DyBi2O4Cl in P4/mmm, (001) surface / r2SCAN (remark: may be polar) / surface energy σ 1.05 J m⁻²
Ti3NbC2 in R-3m, (01-15) surface / r2SCAN / surface energy σ 2.25 J m⁻²
Ta2S3 in P21/m / r2SCAN / volume 17.8 Å³ per atom
Li2CdGeO4 in Pmn21 / r2SCAN / lowest energy change on exchanging the positions of two dissimilar atoms 0.66 eV
Mg4Te3S in Pmm2, As on Te's site / the study of a defect (r2SCAN+rVV10, against HSE06's band edges, with one trapped carrier's self-interaction removed) / defect formation enthalpy at mid-gap EF under the growth conditions most favourable to the defect 0.72 eV / formation energy of the defect on its preferred site (Fermi level at midgap, most favourable chemical potentials) 0.72 eV
Ga3SeS3 in I-43m, (100) surface / r2SCAN / ΔE_ads of undissociated H2O at the r²SCAN level -0.48 eV
Te17Se12 in P1 / r2SCAN+rVV10 / volume 34.7 Å³ per atom
Cu2HgSiTe3Se in Cm / r2SCANh / formation energy from the elements -0.24 eV per atom
Cs3MnCl5 in I4/mcm / r2SCAN+U+rVV10 / calculated lowest direct bandgap 5.01 eV / calculated Eg^SOC 4.97 eV
HfTaN2 in Pbcm, dilute-limit Se incorporation / r2SCAN / N-site substitutional solution enthalpy of Se 3.33 eV / ΔH_sol(Se on N site) at saturation 5.14 eV / change in supercell volume on replacing one nitrogen atom with selenium 15.0 Å3
Ta5W3 in P4/mmm, (214) surface / r2SCAN+rVV10 / work function 4.11 eV
Hf3TiO8 in I-42m, (100) surface / r2SCAN / surface energy σ 1.57 J m⁻²
Ba5Sb4 in Cmce / r2SCAN+rVV10 / modulus of elasticity in shear 16 GPa / Young's modulus (Y) 40 GPa
Y8Sc7MoO24 in P-1 / r2SCAN0 / calculated band gap 4.67 eV
TiIr3Al2 in P-3m1, (10-13) surface / r2SCAN / surface energy σ 1.75 J m⁻²
CaY2BeO5 in Pnma / r2SCAN / volume 11.2 Å³ per atom